Computed values

formula & symmetry & method & thermal pressure coefficient at 300 K (PBEsol) [MPa/K] \\
\hline
La2Zr2O7 & Fd-3m & PBEsol & 5.11 \\